PBEsol predicts that K8CoCuP4 [P2/m] has a largest spin moment on one atom of 1.707 μB and an energy of mixing from K4CuP2 and K4CoP2 in the R-3m structure of -4.941 meV/atom. PBEsol gives Na2AgTl3S6 [C2/m] a mean distance from Ag to its 6 nearest neighbours of 2.730 Å and a mean distance from Na to its 6 nearest neighbours of 2.849 Å.